Simulation summary

Within r²SCAN, hexagonal Y7Cu3 (space group P6_3mc, no. 186) is found to have a volume of 27 Å³/atom. Within r²SCAN, rhombohedral K2ErIO6 (space group R-3m, no. 166) is found to have a nearest neighbours (I–O) of 1.87 Å, a nearest neighbours (Er–O) of 2.14 Å and a nearest neighbours (K–O) of 2.68 Å. Ti3Co2Pt (space group P4/mmm) was studied in r²SCAN, where its mean Bader charge (Ti) equals 1.37 e, its mean Bader charge (Co) equals -1.23 e and its mean Bader charge (Pt) equals -1.66 e. Within r²SCAN, orthorhombic Zr9V4S (space group Cmcm, no. 63) is found to have an electrons per atom (filled shells, Zr 4d) of 3.1, a band centre from the Fermi level (filled shells, Zr 4d) of -1.41 eV, an electrons per atom (filled shells, V 3d) of 3.9, a band centre from the Fermi level (filled shells, V 3d) of -1.16 eV, an electrons per atom (filled shells, S 3p) of 4.5 and a band centre from the Fermi level (filled shells, S 3p) of -5.91 eV. Within r²SCAN, monoclinic Ba2SrRhO6 (space group C2/m, no. 12) is found to have an elastic constant (C46) of -12.4 GPa. hexagonal Sr7H12Br2 (space group P-6, no. 174) was studied in r²SCAN, where its hole mass (in the ab plane) equals 12 m_e and its hole mass (along c) equals 1.4 m_e. monoclinic Cs2CdH2Br6 (space group C2/m, no. 12) was studied in r2SCAN+rVV10, where its electrons per atom (filled shells, Br 4p) equals 5.6 and its band centre from the valence band top (filled shells, Br 4p) equals -1.59 eV. Within r2SCAN+rVV10, C8H14CuO12 (space group P21) is found to have a net moment of 0.0 μB/atom. orthorhombic NbW2Mo3 (space group Cmmm, no. 65) was studied in r²SCAN, where its states at the Fermi level per eV per atom of its element (Nb 4d) equals 0.39, its states at the Fermi level per eV per atom of its element (W 5d) equals 0.31 and its states at the Fermi level per eV per atom of its element (Mo 4d) equals 0.38. Within r²SCAN, rhombohedral Hf2V3Cr (space group R-3m, no. 166) is found to have a volume of 16 Å³/atom. Within r²SCAN, tetragonal Zr5Ni2Pt (space group I4/mcm, no. 140) is found to have an interband ε2 (3 eV) of 15 and an interband ε2 (5 eV) of 10. Within r²SCAN, orthorhombic LaNiCuAl5 (space group Imm2, no. 44) is found to have a volume of 17 Å³/atom.